Simulation summary

1. a free-standing (001) film of 6 cation layers cut from monoclinic (P21/c) HfO2, in-plane lattice relaxed, with areas as cut, bare: r2SCAN+rVV10 (remark: not checked against measurements) ECN of cation layer 1 from each surface, averaged over the two sides 4.9, ECN of cation layer 2 from each surface, averaged over the two sides 6.2, ECN of cation layer 3 from each surface, averaged over the two sides 6.4
2. a free-standing (001) film of 6 cation layers cut from polar orthorhombic (Pca21) Hf0.5Zr0.5O2, polar axis c, Hf and Zr in alternate planes, with 1 × (O added as a peroxide) on each face per 26 Å² cell, faces named by its polarization as cut: r2SCAN+rVV10 (remark: not checked against measurements; the film left that phase as it relaxed, and what it became depends on the search) layer-resolved ECoN, cation layer 1 from the positive (P+) polar surface 6.0, layer-resolved ECoN, cation layer 2 from the positive (P+) polar surface 6.4, layer-resolved ECoN, cation layer 3 from the positive (P+) polar surface 6.6, layer-resolved ECoN, cation layer 4 from the positive (P+) polar surface 6.6, layer-resolved ECoN, cation layer 5 from the positive (P+) polar surface 6.4, layer-resolved ECoN, cation layer 6 from the positive (P+) polar surface 6.0